With r2SCAN+SOC, we obtain for Ca10LiIn [P-1] (remark: doubtful: it includes the strain energy of another functional's geometry) an excess enthalpy over a mechanical mixture of C2/m Ca5In and C2/m Ca5Li of -1.773 meV per atom.